Calculated properties

Formula; Space group; System; Functional; Change in total magnetic moment of the cell on adding one H atom [Bohr magnetons]
Pd14AgSb; P4/mmm; interstitial H; BEEF-vdW; 0.00
SrRu2P2; I4/mmm; H in an interstitial position; r2SCAN meta-GGA; 0.00
Sr2LaPt; P4/nmm; H in an interstitial position; revTPSS; 0.00
β-MoNi4; -; H in an interstitial position; r2SCAN meta-GGA; 0.00
Ta2V3C4; C2/m; H in an interstitial position; r2SCAN meta-GGA; 0.00
SrLa4Pt4; I4/m; interstitial H; r2SCAN meta-GGA; 0.00
ZrPdGa2; Cmcm; H in an interstitial position; r2SCAN meta-GGA; 0.00